Calculated properties

With r2SCAN, we obtain for the C2TiZr2(101) surface (C2/m) an E_surf of 1.9 J/m^2.